When monoclinic Zr8Re (space group No. 12) is calculated with Eliashberg theory (on r²SCAN's linear response, with PBEsol's spin-orbit correction), the clean-limit coherence length is 7 nm, the product λ⟨ω²⟩ of EPC constant and mean square phonon frequency in r2SCAN, with any SOC correction is 245 meV² and the α²F-weighted log-average phonon energy from r2SCAN, including any correction for SOC is 10.7 meV.
When monoclinic Sc6AsSe5 (space group No. 12) is calculated with r²SCAN, the clean-limit coherence length is 1257 nm, the λL (clean limit, r2SCAN) is 63 nm, the r2SCAN product λ⟨ω²⟩ of EPC constant and mean square phonon frequency is 156 meV² and the r2SCAN logarithmically averaged phonon energy ħω_log is 17.5 meV.
We ran Eliashberg theory (on r²SCAN's linear response, with PBEsol's spin-orbit correction) on HfZrTa4Nb4 (space group P4/m) (spin-orbit: if heavy) and found that its clean-limit coherence length is 10 nm, its superconducting gap variation across the Fermi surface (r2SCAN, SOC-corrected where applicable) is 19 % and its product λ⟨ω²⟩ of EPC constant and mean square phonon frequency in r2SCAN, with any SOC correction is 304 meV².